DFT results

rhombohedral YAl3O6 (R3) by PET-OMat-S (machine-learned potential) => minimum optical phonon frequency ω_min at the Γ point (imaginary modes negative) 151.0 1/cm
In2AlPAs2 (I-4m2) by PET-MAD-S 1.6 (machine-learned potential) => minimum optical phonon frequency ω_min at the Γ point (imaginary modes negative) 63.44 1/cm
rhombohedral KScO2 (R-3m), ε_biax = +1.6% in the (0001) plane by PBE => minimum optical phonon frequency ω_min at the Γ point (imaginary modes negative) 115.6 1/cm
monoclinic Sc3Ga2AlN6 (Cm), ε_biax = +1.6% in the (100) plane by PBE => minimum optical phonon frequency ω_min at the Γ point (imaginary modes negative) 109.0 1/cm, mean clamped-ion dielectric constant 6.409, direction-averaged n(0) 2.532
Sn3Si7 (R3m) by LDA => minimum optical phonon frequency ω_min at the Γ point (imaginary modes negative) 46.81 1/cm
rhombohedral InGa4Sb3As2 (R3m) by PET-OMAD-S (machine-learned potential) => minimum optical phonon frequency ω_min at the Γ point (imaginary modes negative) 28.68 1/cm
tetragonal CoPtNi2Al4 (I4/mmm) by SevenNet-l3i5 (machine-learned potential) => minimum optical phonon frequency ω_min at the Γ point (imaginary modes negative) 78.97 1/cm
w-BN (P6_3mc) by PET-OMat-S+D3(BJ) (machine-learned potential) => minimum optical phonon frequency ω_min at the Γ point (imaginary modes negative) 460.2 1/cm
trigonal CoCuAl (P3m1) by PET-OMat-S (machine-learned potential) => minimum optical phonon frequency ω_min at the Γ point (imaginary modes negative) 111.8 1/cm
MgZr (R-3m) by PBEsol => minimum optical phonon frequency ω_min at the Γ point (imaginary modes negative) 110.6 1/cm
monoclinic La2Si2O7 (P2_1/m), ε_biax = +1.5% in the (001) plane by r2SCAN+D3(BJ)-ATM => minimum optical phonon frequency ω_min at the Γ point (imaginary modes negative) 55.32 1/cm, mean clamped-ion dielectric constant 3.140, direction-averaged n(0) 1.772; vs experiment: unstrained La2Si2O7 (phase not stated): refractive index 1.752 (at 589 nm, least principal value)
HfSe2, ultrathin sheet by optB88-vdW => minimum optical phonon frequency ω_min at the Γ point (imaginary modes negative) 89.76 1/cm